Simulation summary

[PET-OMat-S (machine-learned potential)] orthorhombic Fe₅CoPt₆ (space group #71): formation energy = -0.22 eV per atom
[DFT (PBEsol)] PtRh4 (space group I4/m): formation energy = -0.02 eV per atom
[DFT (PBEsol)] orthorhombic La₂YSbP (space group #26): density of states within about 0.2 eV of the Fermi level = 0.891 states/eV per atom
[PET-OMat-S (machine-learned potential)] tetragonal MnCo₂Al₅ (space group #139): volume = 13.1 Å³ per atom
[DFT (PBEsol)] orthorhombic VMoNi₄ (space group #59): density of states within about 0.4 eV of the Fermi level = 0.775 states/eV per atom
[DFT (PBEsol)] orthorhombic VRuCoNi (space group #47), lattice fixed to that of VRuCoPt: bulk modulus = 153 GPa
[rev-vdW-DF2] trigonal W₂SnS₆ (space group #156), under biaxial strain of -1% in the (0001) plane: volume = 19.2 Å³ per atom
[DD-r2SCANH] triclinic C₁₂H₁₄Cl₂N₂O₈ (space group #2): computed smallest direct gap = 6.816 eV
[DFT (r2SCAN)] orthorhombic YCrFeCoC (space group #47) (remark: doubtful: it includes the strain energy of another functional's geometry): formation energy = 0.15 eV per atom
[DFT (r2SCAN)] rhombohedral ordered NbGa₀.₅Al₁.₅ (space group #166): density = 5.970 g/cm³, mean distance to the nearest neighbour = 2.680 Å, lattice constant a = 5.130 Å, lattice constant c = 12.32 Å, mean distance from the Nb site to its 16 nearest neighbours = 3.022 Å
[DFT (r2SCAN)] orthorhombic Ni₅In (space group #65), AFM, alternating (100) planes: magnetic moment = 0.00 μB per atom
[MACE-MPA-0 (machine-learned potential)] trigonal TiVS₂ (space group #149): formation energy = -1.14 eV per atom
[DFT (PBE)] orthorhombic Tb₃VB₅C₂ (space group #63): formation energy = -0.37 eV per atom
[hybrid DFT (HSE06)] rhombohedral NaBi₂TaO₆ (space group #146), R3 ordering, 100% unlike pairs: computed band gap = 4.39 eV
[DFT (r2SCAN)] V6WPd (space group Fmmm): volume = 13.7 Å³ per atom
[DFT (PBEsol)] Mn2Pd3Al (space group P4mm), spins ferromagnetic: formation energy = -0.26 eV per atom
[DFT (PBEsol)] Cd2SnGeP2Sb2 (space group C2), on the lattice of Cd2SnGeP2As2: computed smallest direct gap = 0.174 eV
[rev-vdW-DF2] Se2S (space group P21): electron effective mass = 0.38 electron masses
[DFT (PBEsol)] Ag2CdSiS3Te (space group Cm): volume = 23.4 Å³ per atom
[DFT (PBEsol)] orthorhombic MnPd₅Ni₆ (space group #25) (remark: doubtful): density of states within about 0.4 eV of the Fermi level = 1.504 states/eV per atom, spin polarisation near the Fermi level = -39.41 %
[DFT (LDA)] trigonal Zr₂PtS₆ (space group #162), under biaxial strain of +2% in the (0001) plane: volume = 21.0 Å³ per atom
[PET-MAD-S 1.6 (machine-learned potential)] rhombohedral Mg₂Cd₅Te₇ (space group #160), under biaxial strain of +2.25% in the (0001) plane: volume = 35.7 Å³ per atom
[r2SCAN+SOC] orthorhombic W₄ReMo₃Sn₄ (space group #38), +1.5% equibiaxial strain in (100), other strain components zero: density of states within about 0.4 eV of the Fermi level = 0.412 states/eV per atom
[AM05] tetragonal Tl₂MgH₄ (space group #139) (remark: without LO-TO splitting): highest zone-center phonon = 1214 cm⁻¹
[DFT (PBEsol)] rhombohedral In₂PbMo₂O₈ (space group #166): computed smallest direct gap = 2.115 eV
[DFT (PBEsol)] hexagonal Ba₃Mg₃In₂Ga (space group #189), under biaxial strain of +3% in the (112̄0) plane (remark: doubtful): energy relative to the unstrained cell = 7.899 meV/atom
[DFT (r2SCAN)] RbKMoCl4Br2 (space group C2): magnetic moment = 0.22 μB per atom
[GW (G0W0@PBEsol)] monoclinic CsAgS₃ (space group #15), under biaxial strain of +2% in the (001) plane: computed smallest direct gap = 3.053 eV
[hybrid DFT (HSE06)] Sr2SiGeH12 (space group R-3m), +1.2% biaxial strain in the (0001) plane (remark: doubtful): hole mass (harmonic mean over directions) = 0.724 m_e
[DFT (PBEsol)] trigonal NaZnCoH₆ (space group #149): static dielectric constant = 14.5
[DFT (PBEsol)] tetragonal Ta₃Pd₂ (space group #139), under biaxial strain of -3% in the (100) plane: volume = 16.1 Å³ per atom
[DFT (PBEsol)] hexagonal La₆CoSn₂ (space group #189) (remark: without LO-TO splitting): highest zone-center phonon = 135 cm⁻¹